crystal & system & method & result \\
\hline
the second intermediate in the aqueous cleavage of the In-N bond of In(OH)2(H2O)-NH2 (a cluster model of InN) by H3PO4 & 3 further explicit waters, etchant at 1 mol/L, a path on which the metal first binds the new group; at this point: with the bond whole and a new group other than water on the metal & ωB97M-V/SMD//B3LYP-D4 & In–N(leaving group) Wiberg bond index 0.36; IAO atomic charge at the In centre 1.57 e; intrinsic atomic orbital (IAO) charge of the departing nitrogen -0.81 e \\
the first transition state in the aqueous cleavage of the In-N bond of InCl2(H2O)-NHIn(OH)2(H2O) (a cluster model of InN) by F⁻ & 3 further explicit waters, etchant at 1 mol/L, a path on which the metal first binds the new group; at this point: In-F forms & ωB97M-V/SMD//B3LYP-D4 & In–N(leaving group) Wiberg bond index 0.46; IAO atomic charge at the In centre 1.30 e; intrinsic atomic orbital (IAO) charge of the departing nitrogen -0.99 e; Wiberg bond order of the In–F bond being formed 0.09 \\